Formula & Symmetry & System & Method & Remark & Result \\
\hline
cubic double perovskite InKCs2Cl6 (110) surface & - & t_film = 11.5 Å & PBEsol+D3(BJ) & doubtful: it includes the strain energy of another functional's geometry & surface energy 0.3 J/m2 \\
Cu5Co2 (100) surface & Immm & t_film = 4.9 Å & MS0 & - & largest spin moment on one atom 1.954 μB \\
Al3Fe4Si & P4/mmm & - & PBEsol & - & formation energy -0.5 eV/atom \\
CrTi3N4 & R-3m & neutral Ti on the Cr site (Ti_Cr), 32-atom host supercell & HSE06 & - & density of states within about 0.4 eV of the Fermi level 0.274 states/eV per atom; spin polarisation near the Fermi level -15.28 %; net spin moment of the cell 4.945 μB; largest spin moment on one atom 2.366 μB \\
TiZr2SiO8 & Cmm2 & neutral vacant Ti site (Va_Ti), 48-atom host supercell & HSE06 & - & mean outward shift of the defect site's first shell of neighbours 0.160 Å; largest shift of a host atom 0.296 Å \\
Ag3Pt & I4/mmm & - & PBEsol & - & volume 16 Å³/atom \\
ZnCd5S4Te2 & P3m1 & Se at the Te position (Se_Te) (site 2 of 2), substitution level 1/8 & r2SCAN & - & lattice constant a 4.243 Å; lattice constant c 20.93 Å; mean distance from the doped site to its 4 nearest neighbours 2.637 Å; change in volume per atom -0.887 % \\
InCuCo & Cmcm & Pt at the Co position (Pt_Co), substitution level 1/8 & PBEsol & - & lattice constant a 4.045 Å; lattice constant b 8.459 Å; lattice constant c 5.059 Å; mean distance from the doped site to its 12 nearest neighbours 2.759 Å; change in volume per atom 1.449 % \\
HgAg7Pd6 & C2 & - & BEEF-vdW & - & density of states within about 0.4 eV of the Fermi level 0.402 states/eV per atom \\
stannite-type SnHgCu2Te4 & - & Ge at the Hg position (Ge_Hg), substitution level 1/4 & HSE06 & doubtful: it includes the strain energy of another functional's geometry & substitution energy 1.3 eV \\
Ta2CSeTe & P3m1 & P at the C position (P_C), substitution level 1/7 & r2SCAN+D3(BJ) & - & density of states within about 0.4 eV of the Fermi level 0.243 states/eV per atom \\
Nb4TaSi3 (100) surface & I4/mcm & t_film = 10.0 Å & HSEsol & - & calculated band gap 0.0 eV \\